DFT results

According to r2SCAN meta-GGA, hexagonal delafossite CuYO₂ has a formation enthalpy of -2.59 eV atom⁻¹.